First-principles data

ZrCl₄ adsorbed on the clean GaN(101̄0) surface, coverage 1.01 × 10¹⁴ cm⁻², molecular state; ωB97M-V//r²SCAN+rVV10 (remark: not checked against measurements); adsorption energy (negative if bound): -4.31 eV
Cu(hfac)(vtms) adsorbed on Cu(111), hfac: hexafluoroacetylacetonate, vtms: vinyltrimethylsilane, SiC5H12; rev-vdW-DF2 (remark: this method missed its lab check); adsorption energy (negative if bound): -1.21 eV; formation energy (against Cu(s), CH4(g), SiH4(g), H2O(g), HF(g) and H2(g)): 11.71 eV
EtSH adsorbed on Si0.5Ge0.5(100), with OH on each dimer's Si and H on its Ge, on alternate sides of the row, coverage 0.82 × 10¹⁴ cm⁻², molecular state; RPBE-D3//r²SCAN+rVV10 (remark: not checked against measurements; one random arrangement of the alloy); adsorption energy (negative if bound): -0.53 eV
CH₃ on the bare iridium (111) surface, coverage 0.98 × 10¹⁴ cm⁻², molecular state; RPBE (remark: the same calculation in r2SCAN+rVV10 missed its lab check); adsorption energy (negative if bound): -1.64 eV
N₂H₄ adsorbate on a bare α-Al₂O₃(0001) slab, coverage 0.73 × 10¹⁴ cm⁻², molecular state; RPBE-D3//r²SCAN+rVV10; adsorption energy (negative if bound): -1.82 eV
Al(NMe2)3 adsorbed on bare Rh(111), coverage 1.01 per nm², intact; rev-vdW-DF2 (remark: the same calculation in r2SCAN+rVV10 missed its lab check; counts from the monomer, though the vapour can be largely dimers); adsorption energy (negative if bound): -3.24 eV
CHF₃ adsorption on Si(100)-2×1 with a single Cl on each atom of every dimer, coverage 0.85 × 10¹⁴ cm⁻², molecular state; r²SCAN+rVV10 (remark: not checked against measurements); adsorption energy (negative if bound): -0.20 eV
MoCl₃ adsorbate on the Si termination of hexagonal MoSi₂(101̄1); r²SCAN+rVV10//rev-vdW-DF2 (remark: the same calculation in rev-vdW-DF2 missed its lab check; the surface itself rearranges; some starts fell apart, so it may be short-lived); adsorption energy (negative if bound): -3.58 eV; formation energy (against Mo(s), HCl(g) and H2(g)): -2.89 eV
CH₃C(CH₂)CH₃* on Ru(101̄5); optB88-vdW//rev-vdW-DF2 (remark: the same calculation in rev-vdW-DF2 missed its lab check); adsorption energy (negative if bound): -1.77 eV; formation energy (against CH4(g) and H2(g)): 1.50 eV
SOCl₂ adsorbed on the α-quartz SiO₂ (0001) surface (9.7 geminal silanols nm⁻²), coverage 0.70 × 10¹⁴ cm⁻², molecular state; rev-vdW-DF2//r²SCAN+rVV10 (remark: the same calculation in r2SCAN+rVV10 missed its lab check); adsorption energy (negative if bound): -0.30 eV
TiCl₄ adsorbed on the clean RuAl(110) surface, coverage 1.00 × 10¹⁴ cm⁻², molecular state; r²SCAN+rVV10 (remark: this method missed its lab check; partly dissociated, with a bond stretched by over 18%; at best metastable, as a reacted form is lower in r2SCAN+rVV10); adsorption energy (negative if bound): -3.06 eV
MoF₆ adsorbate on a hydroxylated monoclinic HfO₂(1̄11) surface with terminal and bridging OH coverages of 2.3 and 2.3 per nm², respectively, coverage 0.76 × 10¹⁴ cm⁻², molecular state; r²SCAN+rVV10 (remark: not checked against measurements; partly dissociated, with a bond stretched by over 18%); adsorption energy (negative if bound): -2.80 eV
octafluorocyclobutane adsorbed on bare MgO(100), coverage 0.71 × 10¹⁴ cm⁻², molecular state; ωB97M-V//r²SCAN+rVV10 (remark: not checked against measurements); adsorption energy (negative if bound): -0.56 eV
H₂S on the wurtzite ZnO(101̄0) facet, hydroxylated with 3.0 terminal and 3.0 bridging OH per nm² and carrying 3.0 H₂O per nm², coverage 0.75 × 10¹⁴ cm⁻², molecular state; RPBE-D3//r²SCAN+rVV10 (remark: not checked against measurements; at best metastable, as a reacted form is lower in r2SCAN+rVV10); adsorption energy (negative if bound): -0.41 eV
adsorbed CH₃CH₂CH₂CH₃ on Al/Ni-terminated NiAl(110); rev-vdW-DF2 (remark: this method missed its lab check); adsorption energy (negative if bound): -0.35 eV; formation energy (against CH4(g) and H2(g)): 1.60 eV
HCl adsorbate on β-phase Si₃N₄(0001) with 6.0 F and 6.0 NH per nm², coverage 0.67 × 10¹⁴ cm⁻², molecular state; RPA+rSE@PBEsol//r²SCAN+rVV10 (remark: not checked against measurements); adsorption energy (negative if bound): -0.24 eV
Hf(OtBu)4 adsorbed on hydroxylated anatase TiO2(001), with 4.7 terminal OH per nm², coverage 0.39 × 10¹⁴ cm⁻², molecular state; HSE06-D3//r²SCAN+rVV10 (remark: not checked against measurements; the real surface's reconstruction is left out; at best metastable, as a reacted form is lower in r2SCAN+rVV10); adsorption energy (negative if bound): -1.52 eV
MeSO3H adsorbed on TiN(111), with a full layer of O in the places of the next N, coverage 1.08 × 10¹⁴ cm⁻², molecular state; r²SCAN+rVV10 (remark: not checked against measurements; an idealized termination; at best metastable, as a reacted form is lower in r2SCAN+rVV10; a bond of the surface opens); adsorption energy (negative if bound): -0.93 eV
ZrCl₄ adsorbate on a free graphene layer, coverage 0.77 × 10¹⁴ cm⁻², molecular state; r²SCAN+rVV10 (remark: not checked against measurements); adsorption energy (negative if bound): -0.43 eV
Al(CH₃CH(CH₂)CH₃)2Cl surface species on the Al-terminated (110) facet of Al₃Ti; RPBE//rev-vdW-DF2 (remark: the same calculation in rev-vdW-DF2 missed its lab check; some starts fell apart, so it may be short-lived); adsorption energy (negative if bound): 0.02 eV; formation energy (against Al(s), CH4(g), HCl(g) and H2(g)): 5.27 eV
W(NtBu)2(NMe2)2 adsorbed on bare Ge(100), with buckled dimers (p(2×2)), coverage 0.39 × 10¹⁴ cm⁻², molecular state; r²SCAN+rVV10 (remark: this method missed its lab check); adsorption energy (negative if bound): -2.31 eV
NO adsorbed on the bare a-InGaZnO₄ surface (a = amorphous), coverage 0.86 × 10¹⁴ cm⁻², molecular state; HSE06-D3//r²SCAN+rVV10 (remark: not checked against measurements; one small patch, and a learned potential made the glass; a bond of the surface opens); adsorption energy (negative if bound): -0.33 eV
Hf(NMe2)4 adsorbed on θ-TaN(0001), with a full layer of NH in the places of the next N, coverage 1.12 × 10¹⁴ cm⁻², molecular state; vdW-DF2 (remark: not checked against measurements; an idealized termination); adsorption energy (negative if bound): -0.83 eV
CO₂ adsorbed on Mo(110)-(2×1)-O with 0.5 ML O in threefold hollows, coverage 0.89 × 10¹⁴ cm⁻², molecular state; r²SCAN+rVV10 (remark: not checked against measurements); adsorption energy (negative if bound): -0.56 eV
SiI4 adsorbed on bare NiSi(010), in the setting Pnma, whose b is the shortest axis, coverage 0.89 per nm², intact; r²SCAN+rVV10 (remark: not checked against measurements; partly dissociated, with a bond stretched by over 18%; the thin slab distorts; the surface is metastable, as it has a lower form; at best metastable, as a reacted form is lower in r2SCAN+rVV10); adsorption energy (negative if bound): -2.81 eV
MoCl₅ adsorbate on a clean TiSi₂(001) substrate (C54 phase), coverage 0.64 × 10¹⁴ cm⁻², molecular state; r²SCAN+rVV10 (remark: not checked against measurements; the thin slab distorts; the surface is metastable, as it has a lower form; at best metastable, as a reacted form is lower in r2SCAN+rVV10); adsorption energy (negative if bound): -7.48 eV
AlCl3 adsorbed on hydroxylated monoclinic ZrO2(001), with 7.5 bridging OH per nm², coverage 0.93 per nm², intact; rev-vdW-DF2//r²SCAN+rVV10 (remark: not checked against measurements; counts from the monomer, though the vapour can be largely dimers); adsorption energy (negative if bound): -2.41 eV
AlBr₂I adsorbed on Al-terminated γ-TiAl(110); optB88-vdW//rev-vdW-DF2 (remark: the same calculation in rev-vdW-DF2 missed its lab check); adsorption energy (negative if bound): -2.16 eV; formation energy (against Al(s), HBr(g), HI(g) and H2(g)): -5.32 eV